1. copper gallium telluride (CuGaTe2) (Pm), +1.6% biaxial strain in the (001) plane: HSE06+D3(BJ) calculated lowest direct bandgap 0.871 eV [expt.: unstrained CuGaTe2 (chalcopyrite, I-42d): band gap = 1.18 eV]
2. KAg3ZrSe2S2 (Cmm2), +3% biaxial strain in the (001) plane: GLLB-SC calculated lowest direct bandgap 2.998 eV
3. AlBrF (P-1): B3LYP calculated lowest direct bandgap 4.773 eV
4. SrGe3Te4 (Pm), on the lattice of BaGe3Te4: evGW0@r²SCAN calculated lowest direct bandgap 0.964 eV, median optical transition energy E_med 3.183 eV